First-principles data

1. CGe5Si2 (space group Cmm2): PET-OMat-S (machine-learned potential) (remark: without LO-TO splitting) maximum zone-center phonon frequency (no LO-TO splitting) 573 cm^-1
2. As2La2O2PdZn (space group P-4m2), +0.8% biaxial strain in the (110) plane: MACE-MPA-0 (machine-learned potential) (remark: without LO-TO splitting) maximum zone-center phonon frequency (no LO-TO splitting) 403 cm^-1
3. BaPtSn3 (space group I4mm): r2SCAN (remark: without LO-TO splitting) maximum zone-center phonon frequency (no LO-TO splitting) 167 cm^-1
4. Cu4Si (space group I-42m): PET-OMat-S (machine-learned potential) (remark: without LO-TO splitting) maximum zone-center phonon frequency (no LO-TO splitting) 424 cm^-1
5. ordered Cd0.6Hg0.4S0.8Te0.2 (space group Imm2), at 2 GPa: Stillinger-Weber (force field) (remark: without LO-TO splitting) maximum zone-center phonon frequency (no LO-TO splitting) 384 cm^-1
6. ordered Hg0.25Cd0.25Zn0.5Se (space group Pmm2): PET-OMat-S (machine-learned potential) (remark: without LO-TO splitting) maximum zone-center phonon frequency (no LO-TO splitting) 204 cm^-1
7. ordered Ba0.25Sr0.75ZnIn (space group Pm): PET-OMat-S (machine-learned potential) (remark: without LO-TO splitting) maximum zone-center phonon frequency (no LO-TO splitting) 142 cm^-1
8. A15 AuV3, -1.6% biaxial strain in the (110) plane: HSE06 (remark: without LO-TO splitting) maximum zone-center phonon frequency (no LO-TO splitting) 287 cm^-1
9. AlGa2Te3 (space group C2/m), -1.2% uniaxial strain along [010]: PET-OMat-S+D3(BJ) (machine-learned potential) (remark: without LO-TO splitting) maximum zone-center phonon frequency (no LO-TO splitting) 373 cm^-1
10. LaInS2 (space group R3m): PBEsol (remark: without LO-TO splitting) maximum zone-center phonon frequency (no LO-TO splitting) 235 cm^-1
11. antiperovskite Ca3OSn, -3% uniaxial strain along [111]: r2SCAN (remark: without LO-TO splitting) maximum zone-center phonon frequency (no LO-TO splitting) 315 cm^-1
12. Ga4Sb2SnTe (space group I-42m), at 4 GPa: PET-OMat-S (machine-learned potential) (remark: without LO-TO splitting) maximum zone-center phonon frequency (no LO-TO splitting) 246 cm^-1